Simulation summary

Formula & Space group & Case & Functional & Calculated E_gap [eV] \\
\hline
tetragonal Sc₅GeTe₄ & I4/m & - & r²SCAN+SOC & 0.00 \\
monoclinic NaGaAs & C2/m & - & rVV10 & 0.00 \\
In2Te5 & C2/m & - & rVV10 & 0.47 \\
rhombohedral BeZn₃S₂Se₂ (112̄0) & R3m & 5.7 Å slab & HSE03 & 3.07 \\